Formula  System  Theory  Remark  Absolute vacuum-level difference between the two surfaces [eV]
free-standing (110) slab of monoclinic (P21/c) HfO2 with 8 cation layers  H2O uptake: 2 per 38 Å² per face  r²SCAN on r²SCAN+rVV10 geometries  not checked against measurements; sensitive to the arrangement of H  0.01